First-principles data

Ta3VGa4 (Cm) by DFT (r2SCAN) => enthalpy of formation -0.22 eV/atom